Formula, Space group, Theory, Extinction coefficient κ of the film at a wavelength of 365 nm, Film RI at 365 nm
Ga2BiSb2, R3m, "r²SCAN, with independent particles", 2.44, 3.22
TaGaSi, "Cmcm, #63", "r²SCAN+D4, with independent particles", 3.05, 3.86
Sc5Zr4TiCo5Ni5As10, "R3m, #160", "r²SCAN with the gap of HSE06, with independent particles", 2.44, 4.02
half-Heusler HfCoBi, -, "r²SCAN with the gap of HSE06, with independent particles", 2.92, 4.26